Simulation summary

| crystal | space group | system | theory | remark | result | observed |
|---|---|---|---|---|---|---|
| C14 Laves phase NbFe₂ | - | under biaxial strain of +2% in the (0001) plane | DFT-PBE | - | a 4.890 Å; cell length c 7.730 Å; ρ 8.490 g/cc; nearest-neighbor distance averaged over all atoms 2.530 Å; distance from niobium to the closest atom in its first coordination shell 2.782 Å; distance from Nb to its farthest first-shell neighbor 2.979 Å | unstrained NbFe2 (C14 (MgZn2 type), P63/mmc): a = 4.83, c = 7.88 Å |
| WSnS₂Te₂ | Imm2, orthorhombic | under biaxial strain of -0.5% in the (100) plane | DFT-PBEsol | - | a 7.031 Å; lattice parameter b 8.257 Å; cell length c 11.31 Å; ρ 6.288 g/cc; nearest-neighbor distance averaged over all atoms 2.552 Å; distance from tin to the closest atom in its first coordination shell 2.621 Å | - |
| Th₃Tl₅ | Cmcm, orthorhombic | under biaxial strain of -0.5% in the (001) plane | DFT (r2SCAN) | - | a 10.31 Å; lattice parameter b 8.361 Å; cell length c 10.51 Å; ρ 12.59 g/cc; nearest-neighbor distance averaged over all atoms 3.162 Å; distance from thorium to the closest atom in its first coordination shell 3.157 Å | - |
| Sn3Si7 | R3m | +2% uniaxial strain along [11-20] | DFT-PBEsol | - | a 4.074 Å; cell length c 49.88 Å; ρ 3.789 g/cc; nearest-neighbor distance averaged over all atoms 2.415 Å; distance from tin to the closest atom in its first coordination shell 2.540 Å; distance from Sn to its farthest first-shell neighbor 2.810 Å | - |
| Mn3Fe3GaSi | R3m | +0.5% uniaxial strain along [0001] | DFT-PBE | doubtful | a 4.021 Å; cell length c 19.98 Å; ρ 7.661 g/cc; nearest-neighbor distance averaged over all atoms 2.423 Å; distance from iron to the closest atom in its first coordination shell 2.379 Å; distance from Fe to its farthest first-shell neighbor 2.882 Å | - |
| ordered Si₀.₂₅Ge₀.₇₅ | P4̄m2, tetragonal | - | DFT-PBEsol | - | a 3.967 Å; cell length c 5.594 Å; ρ 4.640 g/cc; nearest-neighbor distance averaged over all atoms 2.417 Å; distance from germanium to the closest atom in its first coordination shell 2.408 Å; distance from Ge to its farthest first-shell neighbor 2.446 Å | - |
| CaCdBr4 | P2/m | -3% uniaxial strain along [001] | PBE+D3(BJ) | - | a 6.362 Å; lattice parameter b 4.134 Å; cell length c 6.859 Å; ρ 4.347 g/cc; nearest-neighbor distance averaged over all atoms 2.812 Å; distance from calcium to the closest atom in its first coordination shell 2.862 Å | - |
| InGa₃Se₂S₂ | P3m1, trigonal | under 1 GPa pressure | PBE+D3(BJ) | - | a 3.731 Å; cell length c 15.63 Å; ρ 4.812 g/cc; nearest-neighbor distance averaged over all atoms 2.452 Å; distance from selenium to the closest atom in its first coordination shell 2.463 Å; distance from Se to its farthest first-shell neighbor 2.465 Å | - |
| AuGaTe₂ | P3m1, trigonal | under biaxial strain of +1% in the (0001) plane | DFT (LDA) | - | a 4.436 Å; cell length c 6.999 Å; ρ 7.266 g/cc; nearest-neighbor distance averaged over all atoms 2.646 Å; distance from tellurium to the closest atom in its first coordination shell 2.597 Å; distance from Te to its farthest first-shell neighbor 2.774 Å | - |
| NbMoO₅ | Amm2, orthorhombic | under biaxial strain of +1.2% in the (001) plane | DFT-PBEsol | - | a 3.840 Å; lattice parameter b 3.877 Å; cell length c 12.74 Å; ρ 4.708 g/cc; nearest-neighbor distance averaged over all atoms 1.912 Å; distance from niobium to the closest atom in its first coordination shell 1.830 Å | - |
| LuAgPF | R3m | at 4 GPa | PBE+D3(BJ) | - | a 4.065 Å; cell length c 13.21 Å; ρ 8.772 g/cc; nearest-neighbor distance averaged over all atoms 2.414 Å; distance from fluorine to the closest atom in its first coordination shell 2.398 Å; distance from F to its farthest first-shell neighbor 2.398 Å | - |
| D019 Fe₃Sn | P6₃/mmc, hexagonal | spin polarization neglected | DFT-PBE | - | a 5.334 Å; cell length c 4.167 Å; ρ 9.257 g/cc; nearest-neighbor distance averaged over all atoms 2.515 Å | Fe3Sn (Ni3Sn type (D0_19), P63/mmc): a = 5.458, c = 4.361 Å (X-ray diffraction) |
| Cr₂O₃ | R3̄c, rhombohedral | under 2.5 GPa pressure | DFT-PBE | - | a 4.921 Å; cell length c 13.79 Å; ρ 5.239 g/cc; nearest-neighbor distance averaged over all atoms 1.960 Å; distance from oxygen to the closest atom in its first coordination shell 1.960 Å; distance from O to its farthest first-shell neighbor 2.020 Å | Cr2O3 (R-3c) at ambient pressure: density 5.2 g/cm³ (theoretical full density); Cr2O3 (corundum, R-3c) at ambient pressure: a = 4.961 Å (298 K) |
| SnGe3Si2N8 | Pm | +2.4% biaxial strain in the (001) plane | DFT (r2SCAN) | - | a 8.127 Å; lattice parameter b 3.151 Å; cell length c 8.004 Å; ρ 4.738 g/cc; nearest-neighbor distance averaged over all atoms 1.804 Å; distance from tin to the closest atom in its first coordination shell 1.942 Å | - |
| SnGeO4 | P21/c | +1.5% biaxial strain in the (100) plane | DFT-PBE | - | a 5.515 Å; lattice parameter b 4.764 Å; cell length c 5.639 Å; ρ 6.226 g/cc; nearest-neighbor distance averaged over all atoms 1.939 Å; distance from germanium to the closest atom in its first coordination shell 1.881 Å | - |
| ZrO2 | P42/nmc | +1% biaxial strain in the (001) plane | DFT-PBE | - | a 3.659 Å; cell length c 5.260 Å; ρ 5.811 g/cc; nearest-neighbor distance averaged over all atoms 2.089 Å; distance from zirconium to the closest atom in its first coordination shell 2.089 Å; distance from Zr to its farthest first-shell neighbor 2.089 Å | unstrained ZrO2 (tetragonal, P42/nmc): a = 5.11 Å (face-centred fluorite-type cell), density 6.1 g/cm³ |